Q: What does r2SCAN meta-GGA give for Sr3PbSn2O9 (P-3m1, trigonal) (P = 8 GPa)?
A: The calculated energy band gap is 1.52 eV.

Q: What does r2SCAN meta-GGA give for Li8Cu (I4/mmm, tetragonal) ((100) biaxial strain, ε = -1%)?
A: The calculated energy band gap is 0.00 eV.

Task: estimate the DD-r2SCANH result for moganite (SiO2).
Answer: calculated energy band gap 10.35 eV
Experimentally, SiO2 (amorphous, fused silica) has a band gap of 9.0 eV (298 K).

Q: What does r2SCAN+SOC give for HfTi3SiC2 (Cmcm, orthorhombic)?
A: The calculated energy band gap is 0.00 eV.

Q: What does HSE06+D3(BJ) give for SnPt3S4Se4 (P3m1, trigonal)?
A: The calculated energy band gap is 0.44 eV.

Q: What does optPBE-vdW give for RhAuCu4 (Pmmm, orthorhombic) ((001) biaxial strain, ε = +3%)?
A: The calculated energy band gap is 0.00 eV.

Task: estimate the HSE06 hybrid DFT result for H4CoO2Br2 (C2/m, monoclinic) (remark: doubtful: the cells may differ in a second way, such as a distortion that only some of them made, so their differences needn't come from the stated change).
Answer: calculated energy band gap 4.02 eV

Q: What does TASK give for Ca4Ti3O10 (I4/mmm)?
A: The calculated energy band gap is 2.77 eV.

Q: What does rev-vdW-DF2 give for VW3S3Se5 (P3m1)?
A: The calculated energy band gap is 0.00 eV.

Q: What does DFT (PBEsol) give for B20 CrGe (P213) (at 6 GPa)?
A: The calculated energy band gap is 0.00 eV.

Task: estimate the HSE06 hybrid DFT result for Ti6C3N (C2, monoclinic) (constrained to the Zr6C3N lattice).
Answer: calculated energy band gap 0.00 eV

Q: What does HSE06 hybrid DFT give for Rb2MgBr2Cl2 (I4/mmm, tetragonal)?
A: The calculated energy band gap is 5.52 eV.

Task: estimate the HSE12s result for Li2BeSiTe4 (P1, triclinic).
Answer: calculated energy band gap 1.12 eV

Q: What does PBEsol+DMFT give for PtPd2Cu6 (C2/m, monoclinic)?
A: The calculated energy band gap is 0.00 eV.

Task: estimate the HSE06 hybrid DFT result for an atomically thin sheet of HfSn2Te6.
Answer: calculated energy band gap 0.00 eV

Task: estimate the QSGW result for ordered AlAs0.8Sb0.2 (I-4, tetragonal).
Answer: calculated energy band gap 2.18 eV

Task: estimate the DFT-LDA result for NbAg3 (P4/nmm, tetragonal) (under uniaxial strain of -0.5% in the [001] direction).
Answer: calculated energy band gap 0.00 eV

Q: What does rev-vdW-DF2 give for C16H4Cl4N4 (P-1, triclinic) (P = 2 GPa)?
A: The calculated energy band gap is 1.52 eV.

Task: estimate the r2SCAN meta-GGA result for ordered Cu5Al0.5In0.5 (P-62m, hexagonal) ((0001) biaxial strain, ε = -1%).
Answer: calculated energy band gap 0.00 eV

Q: What does DFT (PBEsol) give for Zr2AuGa3 (R-3m) (+1.2% biaxial strain in the (11-20) plane)?
A: The calculated energy band gap is 0.00 eV.

Q: What does DFT-LDA give for MnAl (Pm-3m, cubic) (parallel (FM) spin order)?
A: The calculated energy band gap is 0.00 eV.

Task: estimate the r2SCAN meta-GGA result for WSi8 (I4/mmm).
Answer: calculated energy band gap 0.00 eV

Q: What does HSE06 hybrid DFT give for PuSi (Pm-3m, cubic)?
A: The calculated energy band gap is 0.00 eV.

Q: What does HSE06 hybrid DFT give for C12H4Cl4Se2S4 (P-1, triclinic)?
A: The calculated energy band gap is 0.22 eV.

Task: estimate the HSE06 hybrid DFT result for TaAg5 (C2/m).
Answer: calculated energy band gap 0.00 eV

Q: What does r2SCAN+D3(BJ) give for C4H5N3O2 (P1, triclinic)?
A: The calculated energy band gap is 2.43 eV.

Q: What does HSE06 hybrid DFT give for Mg7MnO8 (P4/mmm, tetragonal) (under uniaxial strain of -1% in the [110] direction)?
A: The calculated energy band gap is 2.30 eV.

Q: What does PBEsol+DMFT give for Mg2NiGaO6 (R3, rhombohedral) ((0001) biaxial strain, ε = +1%)?
A: The calculated energy band gap is 0.00 eV.

Q: What does HSE06 hybrid DFT give for Cu3Ag6In2 (C2/m, monoclinic)?
A: The calculated energy band gap is 0.00 eV.

Q: What does SCAN0 give for CrO (P42/mmc) (-2.4% biaxial strain in the (001) plane)?
A: The calculated energy band gap is 4.40 eV.

Q: What does DFT (PBEsol) give for LaNiAl (P-62m) (+1.6% biaxial strain in the (0001) plane)?
A: The calculated energy band gap is 0.00 eV.
Experiment gives unstrained LaNiAl (phase not stated) a band gap of 0 eV (a metal, no gap).

Q: What does DD-r2SCANH give for KScIn2Br6 (R3, rhombohedral) (R3 ordering, 60% unlike pairs) (remark: doubtful: a label or description may not fit the structure that was computed)?
A: The calculated energy band gap is 4.23 eV.